Simulation summary

DFT (r2SCAN) gives an In atom (bonded to 5 O; 3.45 Å from the defect) at an O vacancy (charge +2; the missing O was bonded to 1 Ga and 3 Zn; nearest metals Zn at 2.1 Å, Zn at 2.6 Å, Zn at 2.7 Å, Ga at 2.9 Å and In at 3.5 Å) in a-InGaZnO<sub>4</sub> (remark: such values missed their lab check, which had only other elements; a learned potential made the glass; the sign means little, as η is near 1) a nuclear quadrupole interaction constant C_Q(¹¹⁵In) of -96 MHz and a η<sub>Q</sub> of 0.90.